First-principles data

r²SCAN gives orthorhombic Ti<sub>3</sub>CoRu<sub>2</sub>Si<sub>3</sub> (Amm2, no. 38) (remark: doubtful: the cell and its end members may not have kept one structure) an excess enthalpy over a mechanical mixture of P-62m TiCoSi and P-62m TiRuSi of 9.070 meV atom⁻¹.